Co3Sc2Zr (space group P-3m1, No. 164) by r2SCAN → Sc 3d orbital occupancy per atom 2.0, mean energy of the filled scandium 3d states measured from the Fermi level -1.83 eV, Zr 4d orbital occupancy per atom 3.2, mean energy of the filled zirconium 4d states measured from the Fermi level -2.21 eV, Co 3d orbital occupancy per atom 7.9, mean energy of the filled cobalt 3d states measured from the Fermi level -1.89 eV
MgNi2P2 (space group I4/mmm, No. 139) by r2SCAN → reflectance at 450 nm 42 %, reflectance at 550 nm 38 %, reflectance at 633 nm 40 %, reflectance at 650 nm 41 %